Calculated properties

| Formula | Space group | System | Functional | Remark | Result |
|---|---|---|---|---|---|
| TiPtSi | No. 62 | +1.6% biaxial strain in the (001) plane, other dimensions held | r2SCAN | - | energy relative to the unstrained cell 10.37 meV/atom; mean in-plane stress, positive in tension 6.700 GPa |
| Os3NiSb3As5 | Pm | - | PBEsol | doubtful: the average over energy may be far from the value at the Fermi level itself, and can even change the other way | density of states within about 0.4 eV of the Fermi level 0.279 states/eV per atom |
| Ti2NbN3 | No. 164 | -0.5% biaxial strain in the (0001) plane | PBEsol | - | density of states within about 0.2 eV of the Fermi level 0.453 states/eV per atom |
| TaAsI | No. 160 | at 1 GPa | r²SCAN+rVV10 | doubtful: the average over energy may be far from the value at the Fermi level itself, and can even change the other way | density of states within about 0.2 eV of the Fermi level 0.439 states/eV per atom |
| Ba2PbTiO6 | No. 99 | - | SevenNet-0 (machine-learned potential) | - | elastic constant C44 62.21 GPa |
| SiGa | No. 119 | - | LDA | - | formation energy 0.22 eV/atom |
| InAuO | No. 111 | - | SevenNet-l3i5 (machine-learned potential) | - | lowest optical phonon at the zone centre (negative if imaginary) -185.5 cm⁻¹ |
| Cd2HgZnSe4 | No. 8 | +1% biaxial strain in the (001) plane | PBE | - | longest distance from Hg to its first shell of neighbours 2.723 Å; strain normal to the (001) plane -1.155 % |